[r2SCAN ΔSCF on r2SCAN+rVV10 geometries] α-cristobalite SiO2(101) slab with single (Q3) silanols at a coverage of 4.9 nm⁻², C atom (in C8H24N4O3Ta; bonded to 3 H and N; one of 7 alike) of the adsorbed product of the step O-Ta(NMe2)4* + O3 → O-Ta(NMe2)3(NMeCH2-OOOH)* (earlier: Ta(NMe2)5 binds at O-H and loses NMe2 as HNMe2), adsorbate coverage of 0.61 per nm² (remark: its lab check passed, but had no case like this; the product may have lower forms): core-level C 1s binding energy (from the vacuum level of the adsorbate-free surface, calibrated to one measured line) = 291.05 eV
[r2SCAN ΔSCF on r2SCAN+rVV10 geometries] monoclinic HfO2 with a fluorinated (001) face carrying bridging fluorine at an areal density of 7.6 nm⁻², C atom (bonded to 2 C and N) of intact adsorbed aniline, adsorbate coverage of 0.95 per nm² (remark: its lab check passed, but had no case like this; one of several forms of this termination; the surface is metastable, as it has a lower form): core-level C 1s binding energy (from the vacuum level of the adsorbate-free surface, calibrated to one measured line) = 291.38 eV
[HSE06 ΔSCF on r2SCAN+rVV10 geometries] hydroxylated α-Al2O3(0001) (15.3 bridging OH/nm²), C atom (in C7H11NZr; bonded to 3 H and N; one of 2 alike) of the adsorbed product of the step O-H* + O-Zr(C5H5)(NMe2)2* → (O)2Zr(C5H5)(NMe2)* + HNMe2 (earlier: ZrCp(NMe2)3 binds at O-H and loses NMe2 as HNMe2), adsorbate coverage of 0.73 per nm² (remark: its lab check passed, but had no case like this; the product may have lower forms): core-level C 1s binding energy (from the vacuum level of the adsorbate-free surface, calibrated to one measured line) = 289.48 eV
[HSE06 ΔSCF on r2SCAN+rVV10 geometries] pristine β-Si3N4(0001), C atom (in C3H7O; bonded to H, O and 2 C) of reacted iPrOH (split into C3H7O (on Si) and H (on N)), adsorbate coverage of 0.67 per nm² (remark: its lab check passed, but had no case like this; the surface is metastable, as it has a lower form; other products may be lower): core-level C 1s binding energy (from the vacuum level of the adsorbate-free surface, calibrated to one measured line) = 291.60 eV
[r2SCAN ΔSCF on r2SCAN+rVV10 geometries] pristine (110) facet of rutile-type TiO2, C atom (in C5H7O2; bonded to O and 2 C; one of 2 alike) of reacted acetylacetone (enol) (split into C5H7O2 (on Ti) and H (on O)), adsorbate coverage of 0.87 per nm² (remark: other products may be lower): core-level C 1s binding energy (from the vacuum level of the adsorbate-free surface, calibrated to one measured line) = 292.89 eV